Computed values

According to r²SCAN, Tl2K2Se3S [Fmm2, #42] has a volume of 28.8 Å^3/atom.
According to PET-OMAD-S (machine-learned potential), Lu2S2Te [Immm, #71] has a volume of 27.6 Å^3/atom.